Within r2SCAN, Pd8InAl2 [C2/m, no. 12] is found to have an average energy of a set of vacancies of 1.07 eV.
Sr3Ni4Zn4 [I-43m, no. 217] was studied in r2SCAN, where its average energy of a set of vacancies equals 1.06 eV.